Computed values

Compound & System & Theory & Remark & Result \\
\hline
OH-terminated amorphous SiO$_2$ (4.1 OH nm⁻²) & reaction [C4H10O3P]* + Ru(PhEt)(Et-chd) → [C4H10O3P]Ru(PhEt)* + Et-chd (Ru(PhEt)(Et-chd) = (1-ethyl-1,4-cyclohexadiene)(ethylbenzene)ruthenium) at a full inhibitor layer of butylphosphonic acid (bound by BuPO3H2 + OH* → PC4H10O3* + H2O; 3.4 per nm²), 10 Pa gas pressure, 1.45 nm² cell & transition-state theory on HSE06-D3(BJ)//r²SCAN+rVV10 & not checked against measurements; no saddle was found; one patch of a glass that a learned potential made; the products lie above the transition state; the slab has a lower form; with estimated vibrations & log10(r$_{net}$ / s⁻¹) per site at 150 °C, competing reactions neglected -28.6; log10(r$_{net}$ / s⁻¹) per site at 250 °C, competing reactions neglected -22.3; log10(r$_{net}$ / s⁻¹) per site at 350 °C, competing reactions neglected -18.1 \\
a-Si$_3$N$_4$ surface bearing 4.3 NH$_2$ groups and 4.3 NH groups per nm² & reaction RuO4 → RuO4* (in which the surface's Si-N bond parts), 10 Pa gas pressure, 1.16 nm² cell & transition-state theory on HSE06-D3(BJ)//r²SCAN+rVV10 & r2SCAN+rVV10 missed its lab check on sticking probabilities; an electron probably moves on adsorption; an unconfirmed saddle; its edge-sharing tetrahedra may be unusually reactive; its electronic state is in doubt; one patch of a glass that a learned potential made; the slab has a lower form; with estimated vibrations & log10(r$_{net}$ / s⁻¹) per site at 150 °C, competing reactions neglected -7.9; log10(r$_{net}$ / s⁻¹) per site at 250 °C, competing reactions neglected -6.4; log10(r$_{net}$ / s⁻¹) per site at 350 °C, competing reactions neglected -5.4; log10(r$_{net}$ / s⁻¹) per site at 450 °C, competing reactions neglected -4.6 \\
bare (110) face of tungsten & reaction [C4H10N]* + MoCl5 → Cl* + [C4H10N]MoCl4 at a full inhibitor layer of butylamine (bound by BuNH2 → C4H10N* + ½ H2; 6.1 per nm²), 10 Pa gas pressure, 1.48 nm² cell & transition-state theory on r²SCAN+rVV10 & not checked against measurements; each molecule is taken to wait as the bound ion; from a constrained structure, not a true saddle; other bonds change too; the adsorbed precursor is ionized, so this holds only at about one per cell; the top may be a constrained point on the way into the layer; with estimated vibrations & log10(r$_{net}$ / s⁻¹) per site at 250 °C, competing reactions neglected -3.5; log10(r$_{net}$ / s⁻¹) per site at 400 °C, competing reactions neglected -1.9; log10(r$_{net}$ / s⁻¹) per site at 550 °C, competing reactions neglected -1.6 \\
Ru(0001) with 1 ML of H in fcc hollow sites & reaction HfCp(NMe2)3 → Hf(NMe2)3* + C5H5* (HfCp(NMe2)3 = (cyclopentadienyl)tris(dimethylamido)hafnium), 10 Pa gas pressure, 1.01 nm² cell & transition-state theory on rev-vdW-DF2//r²SCAN+rVV10 & this method missed its lab check on sticking probabilities; a lower, reacted state exists; another reaction may be faster; crowded by its periodic images; the product can fall back, so it assumes a further step that takes 1 s; with estimated vibrations & log10(r$_{net}$ / s⁻¹) per site at 150 °C, competing reactions neglected -17.0; log10(r$_{net}$ / s⁻¹) per site at 250 °C, competing reactions neglected -16.8; log10(r$_{net}$ / s⁻¹) per site at 350 °C, competing reactions neglected -16.6; log10(r$_{net}$ / s⁻¹) per site at 450 °C, competing reactions neglected -16.4 \\